Simulation summary

Ti2TaSb (P4/mmm) / TM / E_form -0.41 eV/atom
CoRu₄Mo (R3) / DFT (r2SCAN) / electronic density of states near the Fermi level (within about 0.2 eV) 1.173 states/eV per atom
Cd₃Pt (Pmmm) / DFT (r2SCAN) / atomic volume 18.7 Å³/atom
ordered Cs₀.₅K₀.₂₅Rb₀.₂₅CaSb (I4mm) / DFT (r2SCAN) / atomic volume 42.1 Å³/atom